Simulation summary

Crystal & System & Theory & Remark & Result \\
\hline
gaseous TeCl(SMe)⁻ & doublet, anion of: chloro(methanethiolato)tellurium & ωB97X-D3(BJ) & - & Hirshfeld charge on Te -0.12 e; Hirshfeld charge on Cl -0.58 e; Hirshfeld charge on the methanethiolato ligand -0.30 e; Te Hirshfeld spin population 0.73; Cl Hirshfeld spin population 0.10; Hirshfeld spin population on the methanethiolato ligand 0.17 \\
gaseous TeCl(OiPr)⁺ & doublet, cation of: chloro(isopropoxo)tellurium & ωB97X-D3(BJ) & the ion is at best metastable & Hirshfeld charge on Te 0.82 e; Hirshfeld charge on Cl 0.05 e; net charge on the O-i-Pr group from Hirshfeld population analysis 0.14 e; Te Hirshfeld spin population 0.71; Cl Hirshfeld spin population 0.10; Hirshfeld fragment spin of the propan-2-olato ligand 0.19 \\
gaseous TeBr3⁻ & singlet, anion of: tellurium tribromide & ωB97X-D3(BJ) & - & Hirshfeld charge on Te 0.10 e; least positive bromine partial atomic charge (Hirshfeld) -0.45 e; highest Hirshfeld charge on any Br atom -0.20 e \\
gaseous TeCl(NEtMe)⁻ & doublet, anion of: chloro(ethylmethylamido)tellurium & ωB97X-D3(BJ) & - & Hirshfeld charge on Te -0.07 e; Hirshfeld charge on Cl -0.64 e; Hirshfeld charge on the NEtMe ligand -0.29 e; Te Hirshfeld spin population 0.71; Cl Hirshfeld spin population 0.05; Hirshfeld spin population of the ethylmethylamido group 0.24 \\
gaseous TeI⁻ & singlet, anion of: tellurium monoiodide & ωB97X-D3(BJ) & - & Hirshfeld charge on Te -0.65 e; Hirshfeld charge on I -0.35 e \\
gaseous TeCl(NMe2)⁻ & doublet, anion of: chloro(dimethylamido)tellurium & ωB97X-D3(BJ) & - & Hirshfeld charge on Te -0.07 e; Hirshfeld charge on Cl -0.64 e; partial charge of the N(CH₃)₂ ligand by Hirshfeld partitioning -0.29 e; Te Hirshfeld spin population 0.71; Cl Hirshfeld spin population 0.06; Hirshfeld spin density on the NMe2 ligand 0.23 \\
gaseous TeMe(vinyl) & name: methyl(vinyl)tellurium & ωB97X-D3(BJ) & - & Hirshfeld charge on Te 0.11 e; Hirshfeld (stockholder) charge of the coordinated methyl group -0.02 e; Hirshfeld group charge q(CH=CH₂) -0.10 e \\
gaseous Te(NH2)2⁻ & doublet, anion of: diamidotellurium & ωB97X-D3(BJ) & - & Hirshfeld charge on Te -0.29 e; net Hirshfeld charge per NH₂ group -0.35 e; Te Hirshfeld spin population 0.53; sum of Hirshfeld atomic spin populations within each NH2 ligand 0.23 \\
gaseous TeHPh & name: hydrido(phenyl)tellurium & ωB97X-D3(BJ) & - & Hirshfeld charge on Te 0.04 e; Hirshfeld charge on the terminal H atom bonded to the central Te 0.00 e; Hirshfeld charge on the phenyl ligand -0.04 e \\
gaseous TeCl(OiPr)⁻ & doublet, anion of: chloro(isopropoxo)tellurium & ωB97X-D3(BJ) & - & Hirshfeld charge on Te -0.03 e; Hirshfeld charge on Cl -0.57 e; net charge on the O-i-Pr group from Hirshfeld population analysis -0.40 e; Te Hirshfeld spin population 0.82; Cl Hirshfeld spin population 0.05; Hirshfeld fragment spin of the propan-2-olato ligand 0.13 \\
gaseous Te(vinyl)2⁺ & doublet, cation of: divinyltellurium & ωB97X-D3(BJ) & - & Hirshfeld charge on Te 0.64 e; Hirshfeld charge on each vinyl ligand 0.18 e; Te Hirshfeld spin population 0.68; Hirshfeld spin population on each vinyl ligand 0.16 \\
gaseous TeMe(CF3) & name: methyl(trifluoromethyl)tellurium & ωB97X-D3(BJ) & - & Hirshfeld charge on Te 0.12 e; Hirshfeld (stockholder) charge of the coordinated methyl group 0.00 e; CF3 Hirshfeld charge -0.12 e \\
gaseous Te(iPr)F⁺ & doublet, cation of: fluoro(isopropyl)tellurium & ωB97X-D3(BJ) & - & Hirshfeld charge on Te 0.87 e; isopropyl Hirshfeld charge 0.25 e; Hirshfeld charge on F -0.12 e; Te Hirshfeld spin population 0.86; Hirshfeld spin population on the isopropyl ligand 0.07; F Hirshfeld spin population 0.07 \\
gaseous Te(vinyl)Cl⁻ & doublet, anion of: chloro(vinyl)tellurium & ωB97X-D3(BJ) & - & Hirshfeld charge on Te -0.17 e; Hirshfeld group charge q(CH=CH₂) -0.25 e; Hirshfeld charge on Cl -0.58 e; Te Hirshfeld spin population 0.71; Hirshfeld spin population of the vinyl group 0.04; Cl Hirshfeld spin population 0.24 \\
gaseous Te(NMe2)(OH) & name: (dimethylamido)(hydroxo)tellurium & ωB97X-D3(BJ) & - & Hirshfeld charge on Te 0.27 e; partial charge of the N(CH₃)₂ ligand by Hirshfeld partitioning -0.10 e; net Hirshfeld charge of the hydroxide ligand -0.18 e \\